First-principles data

formula  space group  case  theory  result  observed
GaIn3Se3S  -  atomically thin sheet, +2.4% biaxial strain in its plane  r2SCAN meta-GGA  CBM depth below vacuum 4.29 eV  -
perovskite KZnF3  Pm-3m  -  DFT (PBEsol)  crystallographic density D_x 4.012 g cm⁻³; mean nearest-neighbour distance 2.197 Å; unit-cell parameter a 4.058 Å; average nearest-neighbor distance at the 6-coordinate Zn site 2.029 Å  density 4.024 g/cm³ (cubic perovskite, 295 K, X-ray density), a = 4.06 Å (perovskite, cubic or pseudocubic cell)